{"compound": "VAs2(213) slab", "space_group": "I4/mcm", "method": "r2SCAN", "work function [eV]": 4.71}
{"compound": "In2AsP", "space_group": "I-42d", "method": "r2SCAN+rVV10", "ΔHf [eV/atom]": -0.35}
{"compound": "Co4AsP3", "space_group": "P21/m", "method": "r2SCAN", "magnetization M [μB/atom]": 0.15}
{"compound": "NaTaN2", "space_group": "P41212", "method": "HSE06", "calculated bandgap [eV]": 3.31}
{"compound": "Cs6W2O9", "space_group": "I4/m", "method": "r2SCAN", "G-modulus [GPa]": 9, "Young's modulus E [GPa]": 23}
{"compound": "Sr3GeO4(O2)", "space_group": "Pbcn", "method": "r2SCAN", "G-modulus [GPa]": 35, "Young's modulus E [GPa]": 91}
{"compound": "Ca3YO4", "space_group": "P4/mmm", "method": "r2SCAN", "magnetization M [μB/atom]": 0.00}
{"compound": "PbZn5S6", "space_group": "C2/m", "method": "HSE06", "calculated minimum direct band gap [eV]": 3.03}
{"compound": "CsCuHfSe3", "space_group": "Cmcm", "system": "(130) surface, slab: large", "method": "the study of adsorption in HSE06+D4 (starting from r2SCAN+rVV10's structures)", "CO adsorption energy (HSE06+D4) [eV]": -0.79}
{"compound": "AlP(100) slab", "space_group": "P4_2/mnm", "method": "r2SCAN+rVV10", "electron affinity at the semilocal level [eV]": 3.88, "depth of the valence band maximum below the vacuum level in semilocal DFT [eV]": 5.99}
{"compound": "K2HgGeS4", "space_group": "I-42m", "method": "r2SCAN", "average volume per atom [Å³ per atom]": 24.9}
{"compound": "Rb2GdThO3N", "space_group": "Pm", "method": "an estimate of Ce³⁺'s light (r2SCAN+U ΔSCF and a learned potential's force constants)", "estimated Ce³⁺ Stokes shift [eV]": 0.36, "estimated bandwidth of each component of the Ce³⁺ emission doublet at 300 K [meV]": 257}
{"compound": "Er2RhSi3", "space_group": "P6_3/mmc", "method": "r2SCAN", "ΔHf [eV/atom]": -0.99}
{"compound": "Ti9O2N4(01-14) slab", "space_group": "P-3c1", "method": "r2SCAN", "surface energy per unit area [J/m²]": 2.31}
{"compound": "CdSnP2", "space_group": "R3m", "system": "(01-18) surface", "method": "r2SCAN+rVV10", "surface energy per unit area [J/m²]": 0.72}
{"compound": "VMo2C2", "space_group": "Cmcm", "method": "r2SCAN", "ΔHf [eV/atom]": -0.23}
{"compound": "TiGe2F8", "space_group": "C2/m", "method": "r2SCAN+U+rVV10", "ΔHf [eV/atom]": -2.81}
{"compound": "Ti2InN", "space_group": "P-3m1", "method": "r2SCAN", "density [g/cm3]": 6.35, "cohesive energy per atom [eV/atom]": 5.19, "total DOS at the Fermi energy [per eV per atom]": 0.691, "expt.": "Ti2InN (hexagonal, P63/mmc): density = 6.54 g/cm³ (X-ray density)"}
{"compound": "TiAs2O5", "space_group": "P21/c", "method": "HSE06", "calculated bandgap [eV]": 4.63}
{"compound": "Cu3PSe4", "space_group": "P-43m", "method": "r2SCAN+rVV10, with faces that a learned potential relaxed and DFT didn't", "E_f (5 nm NP, from slabs relaxed by MLIP, not DFT) [eV/atom]": -0.093}
{"compound": "Sb4TeSe5", "space_group": "P21/c", "method": "r2SCAN+rVV10", "density [g/cm3]": 5.80, "decomposition energy ΔEd (compound minus competing phases) [meV per atom]": 14, "cohesive energy per atom [eV/atom]": 2.95}
{"compound": "Zr18O4N17(001) slab", "space_group": "C2/m", "method": "r2SCAN", "surface energy per unit area [J/m²]": 0.23}
{"compound": "rock-salt TiN", "space_group": "Fm-3m", "method": "r2SCAN", "magnetization M [μB/atom]": 0.00}
{"compound": "Mg12Zn3GaSe16(11-20) slab", "space_group": "R3m", "method": "r2SCAN", "surface energy per unit area [J/m²]": 0.48}